Calculated properties

r2SCAN+rVV10 run on Pd2TiTe6 in No. 12 finished: N(EF) = 0.58 per eV per atom
r2SCAN meta-GGA run on La5Sn2Bi in No. 140 finished: N(EF) = 0.63 per eV per atom
r2SCAN meta-GGA run on Pd4Au5Zn2 in No. 10 finished: N(EF) = 0.27 per eV per atom
r2SCAN+U+rVV10 run on HgVBr3 in P-1 finished: N(EF) = 0.25 per eV per atom